| Formula | Symmetry | System | Method | Energy of a vacancy of O with the RPA's correction [eV] |
|---|---|---|---|---|
| tetragonal hafnium germanate | I4_1/a | neutral Va_O defect | r2SCAN with the RPA's correction | 4.61 |
| tetragonal VMo2O6 | P4_2/mnm | neutral Va_O defect | r2SCAN with the RPA's correction | 5.43 |
| BiTiNbO6 | P1 | neutral O vacancy | r2SCAN+U with the RPA's correction | 4.42 |
| orthorhombic perovskite calcium zirconium trioxide | - | neutral Va_O defect | r2SCAN with the RPA's correction | 7.27 |